Simulation summary

Ba:Hf0.5Zr0.5O2 in the antipolar Pbca phase, 6.25 cation% Ba, with compensating V_O on 3.12% of O sites, clamped to the polar phase's (001) plane at 0% biaxial strain, in its own lowest orientation, one quasi-random Hf15Zr15Ba2O62 cell
functional: DFT-LDA
remark: not checked against measurements
calculated band gap (counting any defect levels): 3.8 eV

tetragonal P42/nmc HfO2 with Ba and Nb substituting 3.12% and 6.25% of the cations, respectively, stress-free, one quasi-random Hf29Nb2BaO64 cell
functional: HSE06 on r²SCAN+rVV10 geometries
remark: not checked against measurements; the tetragonal cell is distorted, and is tetragonal only on average
calculated band gap (counting any defect levels): 4.8 eV

wurtzite GaN with 25% Sr and 25% Hf on the cation sublattice, stress-free, one quasi-random Ga24Sr12Hf12N48 cell, lowest unconstrained path found for polarization reversal in 48 formula units
functional: HSE06 on r²SCAN+rVV10 geometries
remark: the saddle is unconfirmed
calculated band gap (at the transition state): 2.1 eV

KTaO3 in its perovskite form, (111) film at -2% biaxial strain, space group R-3m
functional: r²SCAN+rVV10
remark: not checked against measurements
calculated band gap: 2.6 eV